Calculated properties

When the etch step (*O)3Si(NH2) + HF(g) + H2O(g) → (*O)3SiF + H2O(g) + NH3(g) (HF replacing NH2, with H2O as the proton's relay) on (101) surface of α-cristobalite SiO$_2$ with a single-silanol density of 4.9 nm⁻² (1.63 nm² supercell) is calculated with rev-vdW-DF2//r2SCAN+rVV10 (remark: not checked against measurements; a proton is already shared or passed in the adsorbed state; other bonds change too), the total adsorption energy of the two co-adsorbed reactants (negative for exothermic adsorption) is -1.53 eV.